Calculated properties

crystal  space group  case  method  work of adhesion to sapphire(0001) by a learned potential, on a structure that it relaxed and DFT didn't [J/m²]
C3Hf4N  R-3m, rhombohedral  partner: sapphire(0001)  a learned potential, on a structure that it relaxed and DFT didn't  1.23